Co3MgLi4O8 [C2/m] / r²SCAN+U / electrons per atom (filled shells, Co 3d) 7.1 / band centre from the valence band top (filled shells, Co 3d) -2.78 eV / electrons per atom (filled shells, O 2p) 5.1 / band centre from the valence band top (filled shells, O 2p) -3.20 eV
Y2Ru2Ga2C [C2/m] / DFT (r2SCAN) / electrons per atom (filled shells, Y 4d) 1.9 / band centre from the Fermi level (filled shells, Y 4d) -2.48 eV / electrons per atom (filled shells, Ru 4d) 7.3 / band centre from the Fermi level (filled shells, Ru 4d) -2.67 eV / electrons per atom (filled shells, Ga 4s) 1.1 / band centre from the Fermi level (filled shells, Ga 4s) -6.79 eV
Al6Fe5Cr [Cmmm] / DFT (r2SCAN) / electrons per atom (filled shells, Cr 3d) 5.3 / band centre from the Fermi level (filled shells, Cr 3d) -1.80 eV / electrons per atom (filled shells, Fe 3d) 6.8 / band centre from the Fermi level (filled shells, Fe 3d) -2.74 eV / electrons per atom (filled shells, Al 3p) 2.5 / band centre from the Fermi level (filled shells, Al 3p) -4.06 eV
Ti6BTe2 [P-62m] / DFT (r2SCAN) / electrons per atom (filled shells, Ti 3d) 3.1 / band centre from the Fermi level (filled shells, Ti 3d) -1.79 eV / electrons per atom (filled shells, B 2p) 2.8 / band centre from the Fermi level (filled shells, B 2p) -2.87 eV / electrons per atom (filled shells, Te 5s) 1.6 / band centre from the Fermi level (filled shells, Te 5s) -13.58 eV
KH3Se2O6 [Pbcn] / r²SCAN+rVV10 / electrons per atom (filled shells, O 2p) 4.9 / band centre from the valence band top (filled shells, O 2p) -2.55 eV
PtYBa2O6 [Fm-3m] / DFT (r2SCAN) / electrons per atom (filled shells, Ba 5p) 5.9 / band centre from the Fermi level (filled shells, Ba 5p) -11.29 eV / electrons per atom (filled shells, Y 4d) 1.4 / band centre from the Fermi level (filled shells, Y 4d) -3.22 eV / electrons per atom (filled shells, Pt 5d) 7.3 / band centre from the Fermi level (filled shells, Pt 5d) -4.48 eV
MgZrCdTl [Pmmm] / DFT (r2SCAN) / electrons per atom (filled shells, Zr 4d) 3.5 / band centre from the Fermi level (filled shells, Zr 4d) -1.47 eV / electrons per atom (filled shells, Cd 4d) 9.9 / band centre from the Fermi level (filled shells, Cd 4d) -9.05 eV / electrons per atom (filled shells, Tl 6s) 1.5 / band centre from the Fermi level (filled shells, Tl 6s) -7.15 eV
AlFe8Zr3 [R3m] / DFT (r2SCAN) / electrons per atom (filled shells, Zr 4d) 3.2 / band centre from the Fermi level (filled shells, Zr 4d) -2.30 eV / electrons per atom (filled shells, Fe 3d) 6.8 / band centre from the Fermi level (filled shells, Fe 3d) -2.40 eV / electrons per atom (filled shells, Al 3p) 2.6 / band centre from the Fermi level (filled shells, Al 3p) -3.23 eV
AcAsO [Cmcm] / DFT (r2SCAN) / electrons per atom (filled shells, Ac 6d) 1.3 / band centre from the Fermi level (filled shells, Ac 6d) -3.51 eV / electrons per atom (filled shells, Ac 5f) 0.4 / band centre from the Fermi level (filled shells, Ac 5f) -2.96 eV / electrons per atom (filled shells, As 4s) 1.6 / band centre from the Fermi level (filled shells, As 4s) -10.60 eV
UOBr4 [I4/m] / r²SCAN+rVV10 / electrons per atom (filled shells, Br 4p) 5.1 / band centre from the valence band top (filled shells, Br 4p) -1.28 eV
PtPdBaSb2 [I4/mmm] / r²SCAN+rVV10 / electrons per atom (filled shells, Sb 5s) 1.7 / band centre from the Fermi level (filled shells, Sb 5s) -9.67 eV / electrons per atom (filled shells, Sb 5p) 3.7 / band centre from the Fermi level (filled shells, Sb 5p) -3.45 eV
Sr4O4Se3 [Pm] / DFT (r2SCAN) / electrons per atom (filled shells, O 2p) 5.0 / band centre from the valence band top (filled shells, O 2p) -3.15 eV / electrons per atom (filled shells, Se 4p) 4.3 / band centre from the valence band top (filled shells, Se 4p) -1.27 eV